Simulation summary

According to r2SCAN, Ga_Al (next to 6 Al and 6 Rh) in Rh2Al5 (space group P6_3/mmc, hexagonal) (site fraction 1/20) has a DOS within ~0.4 eV of E_F of 0.158 states/eV per atom.

Experimentally, Fe3Ga (Fm-3m) has an ordered moment of 2.18 μB (for Fe, 298 K, site D). According to r2SCAN, D03 Fe3Ga (space group Fm-3m) has a DOS within ~0.4 eV of E_F of 0.747 states/eV per atom, a spin polarisation near the Fermi level of -55.61 % and a largest atomic spin magnetic moment of 2.719 μ_B.

According to r2SCAN, a neutral P vacancy (next to 3 Mo and 3 Ta) in Ta2WMoP4 (space group P-6m2) (32-atom cell) has a DOS within ~0.4 eV of E_F of 0.465 states/eV per atom.

According to HISS, La2Rh4AuAs3 (space group P-4m2, tetragonal) has a DOS within ~0.4 eV of E_F of 0.330 states/eV per atom.

At the HISS level, Pt4Pd5Zn4 (space group I4/m) shows a DOS within ~0.4 eV of E_F of 0.393 states/eV per atom.

At the PBEsol level, neutral Cu_i in Ba2CuAuO4 (space group P4/mmm, tetragonal) (periodic cell with 32 atoms) shows a DOS within ~0.4 eV of E_F of 0.458 states/eV per atom and a largest atomic spin magnetic moment of 0.000 μ_B.

At the HISS level, Fe3Al4 (space group C2/m, monoclinic) shows a DOS within ~0.4 eV of E_F of 0.189 states/eV per atom, a spin polarisation near the Fermi level of -10.83 % and a largest atomic spin magnetic moment of 2.760 μ_B.

At the HSE06 level, Cl_N in TaMoN (space group P4/nmm, tetragonal) (site fraction 1/8) shows a DOS within ~0.4 eV of E_F of 0.237 states/eV per atom.

At the r2SCAN level, Si_Ga in Au9Ga2Bi (space group P6/mmm, hexagonal) (site fraction 1/6) shows a DOS within ~0.4 eV of E_F of 0.296 states/eV per atom.

At the AM05 level, La2SbTe3 (space group P4/nmm, tetragonal) shows a DOS within ~0.4 eV of E_F of 0.207 states/eV per atom.

At the r2SCAN level, neutral U_Ni (site 2 of 2) in MgZn2-type UNi2 (periodic cell with 36 atoms) shows a DOS within ~0.4 eV of E_F of 1.417 states/eV per atom, a spin polarisation near the Fermi level of 30.98 %, a total spin magnetic moment of the cell of 22.19 μ_B and a largest atomic spin magnetic moment of 1.548 μ_B.

According to PBEsol, neutral V_Pd (site 1 of 5) in CrPd14Ag (space group P4/mmm, tetragonal) (periodic cell with 32 atoms) has a DOS within ~0.4 eV of E_F of 1.317 states/eV per atom, a spin polarisation near the Fermi level of 18.23 % and a largest atomic spin magnetic moment of 2.828 μ_B.

According to r2SCAN, Sc4SbTe3 (space group C2/m) has a DOS within ~0.4 eV of E_F of 0.685 states/eV per atom.

According to revTPSS, neutral V_Yb in C15 YbPt2 (periodic cell with 24 atoms) has a DOS within ~0.4 eV of E_F of 0.538 states/eV per atom.

At the r2SCAN level, Mn8Co4SiGe3 (space group P-43m, cubic) shows a DOS within ~0.4 eV of E_F of 0.620 states/eV per atom, a spin polarisation near the Fermi level of -39.51 % and a largest atomic spin magnetic moment of 3.755 μ_B.

According to HSE06, NbVAl2 (space group P4/mmm) has a DOS within ~0.4 eV of E_F of 0.458 states/eV per atom.

According to r2SCAN, U2Pt2In (space group P4_2/mnm, tetragonal) has a DOS within ~0.4 eV of E_F of 1.182 states/eV per atom, a spin polarisation near the Fermi level of 38.75 % and a largest atomic spin magnetic moment of 2.071 μ_B.

At the vdW-DF-cx level, I_S (next to 1 Mo and 2 W) in SnW2MoS8 (space group Pmm2, orthorhombic) (site fraction 1/16) shows a DOS within ~0.4 eV of E_F of 0.274 states/eV per atom.

At the r2SCAN+rVV10 level, neutral Ge_Co (6-fold site) in Zr4Co7Ge6 (space group Im-3m, cubic) (periodic cell with 34 atoms) shows a DOS within ~0.4 eV of E_F of 0.680 states/eV per atom.

At the HSE12s level, PtPd3 (space group P-6m2, hexagonal) shows a DOS within ~0.4 eV of E_F of 1.244 states/eV per atom.

At the rev-vdW-DF2 level, Ba8RhAu4 (space group R-3m, rhombohedral) shows a DOS within ~0.4 eV of E_F of 0.661 states/eV per atom.

According to r2SCAN+rVV10, a neutral Al-on-Cr antisite in CrFe2Al (space group P4/mmm) (32-atom cell) (remark: doubtful: the cells may be in different spin or electronic states, so their differences needn't come from the stated change) has a DOS within ~0.4 eV of E_F of 0.624 states/eV per atom, a spin polarisation near the Fermi level of 56.06 %, a total spin magnetic moment of the cell of 5.984 μ_B and a largest atomic spin magnetic moment of 0.904 μ_B.

At the TM level, Sc_Ti in TiTaCr4 (space group F-43m, cubic) (site fraction 1/4) shows a DOS within ~0.4 eV of E_F of 0.649 states/eV per atom.

According to HSE06, Ge_S (site 1 of 2) in TaS2 (space group R-3m, rhombohedral) (25% Ge doping) has a DOS within ~0.4 eV of E_F of 0.376 states/eV per atom.